DFT results

When the 4-cation-layer rutile (P42/mnm) TiO<sub>2</sub>(110) slab in vacuum (1 adsorbed H<sub>2</sub>O per face in a 2×1 cell (38 Å²)) is calculated with one-shot HSE06 on r2SCAN+rVV10 orbitals and geometries (remark: not checked against measurements; sensitive to the arrangement of H; one-shot gaps come out too wide in this compound; the k-mesh can miss a band edge), the electron affinity measured from the bulk E<sub>C</sub> to the mean of the two surface vacuum levels is 3.23 eV.
We ran HSE06 on r2SCAN+rVV10 geometries on an unsupported (010) nanosheet comprising 6 cationic layers of m-HfO<sub>2</sub> (P21/c) (under -1.5% biaxial strain, clean surfaces) (remark: not checked against measurements; the k-mesh can miss a band edge) and found that its electron affinity measured from the bulk E<sub>C</sub> to the mean of the two surface vacuum levels is 3.38 eV.
When the 6-cation-layer α-Al<sub>2</sub>O<sub>3</sub>(11-20) slab (corundum, R-3c) in vacuum (2 O removed from each face of the 36 Å² slab cell with 2 F added for each one, indexed using cell edges of 4.8, 4.8 and 13.0 Å) is calculated with one-shot HSE06 on r2SCAN+rVV10 orbitals and geometries (remark: not checked against measurements; the k-mesh can miss a band edge), the electron affinity measured from the bulk E<sub>C</sub> to the mean of the two surface vacuum levels is 2.31 eV.
When a free-standing (10-10) film of 6 cation layers cut from wurtzite (P63mc) ZnO (2×1 cell, with 1 NH3 taken up on each face per 34 Å² cell) is calculated with one-shot HSE06 on r2SCAN+rVV10 orbitals and geometries (remark: not checked against measurements; sensitive to the arrangement of H; the k-mesh can miss a band edge), the EA (bulk band edge, higher-vacuum-level surface) is 2.57 eV and the depth of the bulk conduction band minimum below vacuum on the lower-vacuum-level side is 2.54 eV.
We ran HSE06 on r2SCAN+rVV10 geometries on an unsupported (011) nanosheet comprising 8 cationic layers of m-Hf<sub>0.5</sub>Zr<sub>0.5</sub>O<sub>2</sub> (P21/c) (Hf and Zr alternating plane by plane, 1 surface O swapped one-for-one for NH on each side of a cell of area 38 Å²) (remark: not checked against measurements; sensitive to the arrangement of H; the k-mesh can miss a band edge) and found that its EA (bulk band edge, higher-vacuum-level surface) is 1.68 eV and its depth of the bulk conduction band minimum below vacuum on the lower-vacuum-level side is 1.63 eV.
We ran HSE06 on r2SCAN+rVV10 geometries on a freestanding (110)-oriented tetragonal ZrO<sub>2</sub> (P42/nmc) thin film with a thickness of 6 cation layers (clean surfaces, relaxed under symmetry constraints at biaxial strain ε = +1.5%, indices of the 3.6 × 3.6 × 5.2 Å bulk cell) (remark: not checked against measurements; keeps its phase only while its symmetry is held; the k-mesh can miss a band edge) and found that its electron affinity measured from the bulk E<sub>C</sub> to the mean of the two surface vacuum levels is 3.02 eV.
When a substrate-free cubic CeO<sub>2</sub> film (Fm-3m fluorite phase, (110) orientation, 8 cation layers) (2 H<sub>2</sub>O(ads) per side per cell, cell area 42 Å²) is calculated with r2SCAN+rVV10 (remark: not checked against measurements; sensitive to the arrangement of H; the k-mesh can miss a band edge), the electron affinity measured from the bulk E<sub>C</sub> to the mean of the two surface vacuum levels is 3.58 eV.
We ran one-shot HSE06 on r2SCAN+rVV10 orbitals and geometries on an unsupported (100) thin film of β-phase (C2/m) Ga<sub>2</sub>O<sub>3</sub> with a thickness of 6 cation layers (indexed on a 12.2 × 3.0 × 5.8 Å cell, 2×1 cell, with 1 × (O added as a peroxide) on each face per 35 Å² cell) (remark: not checked against measurements; the k-mesh can miss a band edge) and found that its electron affinity measured from the bulk E<sub>C</sub> to the mean of the two surface vacuum levels is 4.68 eV.
When the 5-cation-layer rutile (P42/mnm) GeO<sub>2</sub>(100) slab in vacuum (clean slab) is calculated with r2SCAN+rVV10 (remark: not checked against measurements; the k-mesh can miss a band edge), the electron affinity measured from the bulk E<sub>C</sub> to the mean of the two surface vacuum levels is 6.19 eV.
We ran one-shot HSE06 on r2SCAN+rVV10 orbitals and geometries on a free-standing (0001) film of 6 cation layers cut from wurtzite (P63mc) GaN (2×2 cell, with 3 × (F⁻ added on the positive face and H⁺ added on the negative face) per 35 Å² cell) (remark: not checked against measurements; sensitive to the arrangement of H; the k-mesh can miss a band edge) and found that its electron affinity E<sub>vac</sub> − E<sub>C</sub> (bulk E<sub>C</sub>, surface with positive bound polarization charge) is 5.03 eV and its EA (bulk band edge, negative polar face) is 1.66 eV.